First-principles data

| Crystal | Symmetry | System | experiment | Theory | Remark | Result |
|---|---|---|---|---|---|---|
| CdAs | Pbca | - | - | PBE+D3 | - | theoretical direct gap Eg,dir 0.461 eV |
| wurtzite boron nitride | - | - | BN (phase not stated): band gap 6.4 eV (300 K, indirect) | GW (G₀W₀@PBE) | - | theoretical bandgap energy 6.73 eV |
| rock salt sodium fluoride | - | under biaxial strain of +2% in the (111) plane, other dimensions fixed | - | PET-OMat-S+D3(BJ) (machine-learned potential) | - | E(ε) − E(0) 3.392 meV/atom; average in-plane stress (tensile positive) 2.140 GPa |
| hexagonal In₂NP | P6̄m2, hexagonal | - | - | PBE+D3(BJ) | - | mean carrier speed at the Fermi energy 2.263 10⁵ m/s |
| CLYC (CLYC) | - | +2% uniaxial deformation along [110] | - | GLLB-SC | doubtful | harmonic mean of the directional hole effective masses 1.897 mₑ |
| Mo4S6SeTe | Pm | at 8 GPa | - | GFN1-xTB (tight binding) | - | volume per atom 16.6 A^3/atom |
| cubic aluminum | I4̄3d, cubic | - | - | DFT (LDA) | doubtful | density of states N(E) averaged over approximately EF ± 0.2 eV 0.394 states/eV per atom |
| Pt3Cu | Pmmm | - | - | DFT-PBEsol | - | theoretical bandgap energy 0.00 eV |
| hexagonal cesium indium oxide CsInO₂ | P6₃/mmc, hexagonal | at 16 GPa | - | HSE06@PBE | - | theoretical direct gap Eg,dir 4.285 eV |
| Sn2GeSiO8 | Cmm2 | - | - | DFT-PBE | - | conduction-band effective mass 0.22 mₑ |
| Li2AuGa | F-43m | at 5 GPa | - | PET-OMAD-S (machine-learned potential) | without LO-TO splitting | highest optical phonon frequency at Γ 433 1/cm |
| orthorhombic Ta-Nb-Al compound TaNbAl₆ | Cmmm, orthorhombic | - | - | DFT-PBE | - | density of states N(E) averaged over approximately EF ± 0.2 eV 0.136 states/eV per atom |